DFT results

With HSE, we obtain for PbCo2F6 (P-31m) a calculated band gap of 4.90 eV.
Calculations on rhombohedral SnIn$_{2}$Se$_{4}$ (R3m, rhombohedral) (R3m ordered phase, 30% dissimilar pairs) with rev-vdW-DF2 yield a calculated band gap of 0.00 eV.
With r²SCAN, we obtain for B2BaBe2F2O6Zn (P-3) (P = 4 GPa) a calculated band gap of 6.24 eV.
Calculations on trigonal SiBi$_{4}$Te$_{7}$ (P$\bar{3}$m1, trigonal) (under an applied pressure of 4 GPa) with BEEF-vdW yield a calculated band gap of 0.38 eV.
With GW (G0W0@HSE06), we obtain for trigonal MgCdZn$_{4}$O$_{6}$ (P3m1, trigonal) a calculated band gap of 2.24 eV.
Calculations on orthorhombic W$_{3}$MoO$_{12}$ (Pmm2, orthorhombic) (-1% isotropic strain within the (010) plane) with GGA-PBEsol yield a calculated band gap of 0.32 eV.
With r²SCAN+D3(BJ), we obtain for TaTi2S4Se2 (P3m1) a calculated band gap of 0.00 eV.
Calculations on triclinic C$_{14}$H$_{30}$Cl$_{2}$N$_{4}$O$_{8}$ (P1, triclinic) (under an applied pressure of 1 GPa) with r²SCAN-L yield a calculated band gap of 4.67 eV.
Calculations on rhombohedral KBiSn$_{2}$O$_{6}$ (R3, rhombohedral) with GGA-PBEsol yield a calculated band gap of 1.93 eV.
With DSH, we obtain for tetragonal LuAgOSe (P4/nmm, tetragonal) a calculated band gap of 2.17 eV.
With GGA-PBEsol, we obtain for BaMgYTaO6 (F-43m) a calculated band gap of 3.02 eV.
Calculations on SnSiGeO6 (P1) (+1.6% biaxial strain in the (010) plane) with HSE06@PBE yield a calculated band gap of 4.87 eV.
Calculations on orthorhombic In$_{3}$GaAs$_{2}$Sb$_{2}$ (Pmm2, orthorhombic) (+1% axial strain in the [010] direction) with DFT-LDA yield a calculated band gap of 0.00 eV.
Calculations on rhombohedral Y$_{2}$AsTe (R$\bar{3}$m, rhombohedral) with HSE yield a calculated band gap of 0.00 eV.
Calculations on tetragonal As$_{3}$Cl$_{14}$Br (I4/m, tetragonal) with r²SCAN0 yield a calculated band gap of 2.51 eV.
With GW (G0W0@r²SCAN), we obtain for InGa3BP5 (R3m) (-1.5% biaxial strain in the (11-20) plane) a calculated band gap of 0.82 eV.